Mo<sub>3</sub>Se<sub>4</sub> (R-3, no. 148), after r2SCAN structural relaxation by PBEsol + Boltzmann transport with a constant mean free path (remark: the same calculation in r2SCAN missed its lab check) => ordinary R<sub>H</sub> at 295 K (H ∥ a, low-field limit, negative if electron-like) 6.47 ×10⁻¹⁰ m³/C, R<sub>H</sub> (ordinary, B → 0, B ∥ c, T = 295 K, negative if electron-like) 10.0 ×10⁻¹⁰ m³/C, ordinary Hall effect (OHE) coefficient averaged over orientations at 295 K (weak field, negative for electrons) 7.66 ×10⁻¹⁰ m³/C
MgZn2-type KAg<sub>2</sub>, after r2SCAN structural relaxation by r2SCAN + Boltzmann transport with a constant mean free path (remark: this method missed its lab check) => ordinary R<sub>H</sub> at 295 K (H ∥ a, low-field limit, negative if electron-like) -0.938 ×10⁻¹⁰ m³/C, R<sub>H</sub> (ordinary, B → 0, B ∥ c, T = 295 K, negative if electron-like) -4.47 ×10⁻¹⁰ m³/C, ordinary Hall effect (OHE) coefficient averaged over orientations at 295 K (weak field, negative for electrons) -2.12 ×10⁻¹⁰ m³/C
HfV<sub>2</sub>H<sub>4</sub> (I4<sub>1</sub>/a, no. 88), after r2SCAN structural relaxation by HSE06 + Boltzmann transport with a constant mean free path (remark: the same calculation in r2SCAN missed its lab check) => ordinary R<sub>H</sub> at 295 K (H ∥ a, low-field limit, negative if electron-like) 0.630 ×10⁻¹⁰ m³/C, R<sub>H</sub> (ordinary, B → 0, B ∥ c, T = 295 K, negative if electron-like) -3.77 ×10⁻¹⁰ m³/C, ordinary Hall effect (OHE) coefficient averaged over orientations at 295 K (weak field, negative for electrons) -0.835 ×10⁻¹⁰ m³/C
LaAu<sub>2</sub> (P6/mmm, no. 191), after r2SCAN structural relaxation by r2SCAN+SOC + Boltzmann transport with a constant mean free path (remark: the same calculation in r2SCAN missed its lab check; the lattice has imaginary phonons at 295 K in one or more functionals) => ordinary R<sub>H</sub> at 295 K (H ∥ a, low-field limit, negative if electron-like) 1.64 ×10⁻¹⁰ m³/C, R<sub>H</sub> (ordinary, B → 0, B ∥ c, T = 295 K, negative if electron-like) 0.791 ×10⁻¹⁰ m³/C, ordinary Hall effect (OHE) coefficient averaged over orientations at 295 K (weak field, negative for electrons) 1.35 ×10⁻¹⁰ m³/C
CaHgSn (P63mc), r2SCAN structure by PBEsol + Boltzmann transport with a constant relaxation time (remark: the same calculation in r2SCAN missed its lab check on Hall coefficients for a constant mean free path; a component's sign depends on the scattering that is assumed; so anisotropic that a polycrystal's value can lie far from the mean) => ordinary R<sub>H</sub> at 295 K (H ∥ a, low-field limit, negative if electron-like) -1.73 ×10⁻¹⁰ m³/C, R<sub>H</sub> (ordinary, B → 0, B ∥ c, T = 295 K, negative if electron-like) -24.2 ×10⁻¹⁰ m³/C, ordinary Hall effect (OHE) coefficient averaged over orientations at 295 K (weak field, negative for electrons) -9.21 ×10⁻¹⁰ m³/C
hexagonal Ti<sub>5</sub>Si<sub>3</sub>, after r2SCAN structural relaxation by PBEsol + Boltzmann transport with a constant mean free path (remark: the same calculation in r2SCAN missed its lab check) => ordinary R<sub>H</sub> at 295 K (H ∥ a, low-field limit, negative if electron-like) 0.096 ×10⁻¹⁰ m³/C, R<sub>H</sub> (ordinary, B → 0, B ∥ c, T = 295 K, negative if electron-like) 1.35 ×10⁻¹⁰ m³/C, ordinary Hall effect (OHE) coefficient averaged over orientations at 295 K (weak field, negative for electrons) 0.515 ×10⁻¹⁰ m³/C
NbRu (P4/mmm), r2SCAN structure by PBEsol + Boltzmann transport with a constant relaxation time (remark: the same calculation in r2SCAN missed its lab check on Hall coefficients for a constant mean free path; the lattice has imaginary phonons at 295 K in one or more functionals; the mean Hall coefficient's sign depends on the scattering that is assumed) => ordinary R<sub>H</sub> at 295 K (H ∥ a, low-field limit, negative if electron-like) 0.438 ×10⁻¹⁰ m³/C, R<sub>H</sub> (ordinary, B → 0, B ∥ c, T = 295 K, negative if electron-like) 0.785 ×10⁻¹⁰ m³/C, ordinary Hall effect (OHE) coefficient averaged over orientations at 295 K (weak field, negative for electrons) 0.554 ×10⁻¹⁰ m³/C
SrPt<sub>2</sub>As<sub>2</sub> (P2<sub>1</sub>/c, no. 14), r2SCAN-optimized geometry with lattice parameters b < c < a by r2SCAN+SOC + Boltzmann transport with a constant relaxation time (remark: the same calculation in r2SCAN missed its lab check on Hall coefficients for a constant mean free path; a component's sign depends on the scattering that is assumed; so anisotropic that a polycrystal's value can lie far from the mean) => ordinary Hall effect (OHE) coefficient averaged over orientations at 295 K (weak field, negative for electrons) 7.29 ×10⁻¹⁰ m³/C